r²SCANh gives Hg4Ti6Ta4O25 in P-1 an atomic volume of 12.6 Å³/atom.
HSE06 hybrid DFT predicts that AlCrO3 in R-3 has a calculated min. direct gap of 5.40 eV, a density of 4.66 g/cc and an E_hull (compound itself excluded from the hull) of 11 meV/atom.